DFT results

crystal & space group & case & theory & remark & substitutional energy [eV] \\
\hline
4H-SiC & P63mc & Sb substituting for Si (site 1 of 2), 1 in 16 & PET-MAD-S 1.6 (machine-learned potential) & - & 3.87 \\
Au₂In₃Sn & R3m, No. 160 & Cd replacing Sn (Cd_Sn), on 1 of 4 sublattice sites & PBE & doubtful: it includes the strain energy of another functional's geometry & -0.19 \\